First-principles data

| crystal | symmetry | system | experimental value | functional | calculated band gap [eV] |
|---|---|---|---|---|---|
| Cr3V5 | #123 | - | - | r²SCAN | 0.00 |
| C7H8O2Te | #2 | - | - | DD-r²SCANH+SOC | 4.37 |
| C8H6Br4 | P-1 | at 4 GPa | - | HSE06+D3 | 3.84 |
| BiTlF6 | #148 | - | - | HSE | 2.79 |
| SnZnSb2 | #122 | +0.8% uniaxial strain along [110] | unstrained SnZnSb2 (chalcopyrite, I-42d): band gap = 0.4 eV (298 K) | LDA | 0.00 |
| NiSrO3 | #186 | - | - | LDA | 1.04 |
| NbWS4 | #187 | - | - | HSE06+D3(BJ) | 0.00 |
| SnSr3F2 | #63 | at 1 GPa | - | evGW0@r²SCAN | 1.83 |